Calculated properties

Calculations on LiInCl4 (C2/m) with r²SCAN+rVV10 yield a mean Bader charge on lithium atoms of 0.91 e, a mean Bader charge on indium atoms of 1.73 e and a mean Bader charge on chlorine atoms of -0.66 e. Calculations on AlKRb2P2 (Ibam) with r²SCAN+rVV10 yield a mean Bader charge on rubidium atoms of 0.73 e, a mean Bader charge on potassium atoms of 0.72 e, a mean Bader charge on aluminum atoms of 2.06 e and a mean Bader charge on phosphorus atoms of -2.13 e. With r2SCAN meta-GGA, we obtain for SrPtAs2 (Cmcm) a mean Bader charge on strontium atoms of 1.45 e, a mean Bader charge on platinum atoms of -0.73 e and a mean Bader charge on arsenic atoms of -0.36 e. With r2SCAN meta-GGA, we obtain for Ti8PdSi2Bi4 (I-42m) a mean Bader charge on titanium atoms of 1.06 e, a mean Bader charge on palladium atoms of -0.56 e, a mean Bader charge on silicon atoms of -1.76 e and a mean Bader charge on bismuth atoms of -1.11 e.